When C on N's site next to Ga on Al's site in wurtzite AlN [P63mc] (charge +1, spin 1, about C1 symmetry, nucleus: N with 4 Al at 1.85 to 1.93 Å, 3.14 Å from the atom with the most spin) is calculated with r2SCAN on HSE06 geometries (remark: in a test radical the isotropic part was over 25% off the all-electron value), the ¹⁴N Fermi contact hyperfine constant is 2.67 MHz and the nitrogen-14 anisotropic hyperfine parameter (A∥ − a)/2 is 1.74 MHz.
We ran PBEsol on HSE06 geometries on the nitrogen–nitrogen complex (N_B–N_B) in hexagonal BN (at the measured lattice, charge -1, spin 1/2, about C1 symmetry, nucleus: N with 2 B at 1.42 to 1.44 Å and 1 N at 1.46 Å, 4.13 Å from the atom with the most spin) (remark: a lower, rearranged state exists) and found that its ¹⁴N Fermi contact hyperfine constant is 11.0 MHz, its nitrogen-14 anisotropic hyperfine parameter (A∥ − a)/2 is 0.88 MHz, its e²Qq/h (¹⁴N) is 4.14 MHz and its ∫(ρ↑ − ρ↓) dV over the atom's Voronoi cell is 0.017 electrons.
We ran HSE06 on the germanium–cadmium complex (Ge_Ga–Cd_Ga) in wurtzite GaN [P6₃mc] (charge +1, spin 1/2, about C1 symmetry, nucleus: N with 3 Ga at 1.94 to 1.95 Å and 1 Cd at 2.27 Å, with the most spin) and found that its ¹⁴N Fermi contact hyperfine constant is 20.9 MHz, its nitrogen-14 anisotropic hyperfine parameter (A∥ − a)/2 is 27.4 MHz, its e²Qq/h (¹⁴N) is 3.77 MHz, its EFG asymmetry parameter η is 0.03, its ∫(ρ↑ − ρ↓) dV over the atom's Voronoi cell is 0.566 electrons and its site-projected net spin of s character (PAW sphere) is 0.015 electrons.